r²SCAN predicts that Al3 Co2 O20 V5 (Cmcm) has a mass density of 4.01 g/cc, an E$_{hull}$ (compound itself excluded from the hull) of 19 meV/atom and a cohesive energy of the solid of 5.84 eV per atom.
r²SCAN+U predicts that F13 V3 Zn2 (R$\bar{3}$m) has a formation enthalpy of -2.91 eV per atom.
r²SCAN predicts that Na2 O6 Os1 Ru1 (P2$_{1}$/c) has a highest magnetic moment on any atom of 1.28 μB, a μ_0M_s of 0.00 T, a Fermi-level spin polarization magnitude of 0.0 % and a magnetic energy difference ΔE = E$_{other}$ − E$_{FM}$ (lowest-energy other order) of -128 meV per magnetic atom.
r²SCAN gives BaAlF5 (P212121) a formation enthalpy of -4.05 eV per atom.